First-principles data

According to r²SCAN+rVV10, Zr3FeN(110) (space group Cmcm) (film 6.2 angstroms in thickness) has a WF of 2.97 eV.
At the r²SCAN level, the (110) surface of KBaHgSb (space group F-43m) (14.4 Å film) shows a surface energy σ of 0.38 J/m^2.
At the HSE06 level, Lu substituting for Y (site 1 of 2) in hexagonal YGaO3 (space group P63cm) (1 in 6) shows a theoretical widest DOS gap near the Fermi level E_F of 4.731 eV and a theoretical energy gap between occupied and unoccupied states of 4.731 eV.
According to mBEEF, Mg substituting for Ca in Ca2PdCuP2 (space group P-6m2) (1 in 18) (remark: doubtful: it includes the strain energy of another functional's geometry) has a substitutional energy of 1.67 eV.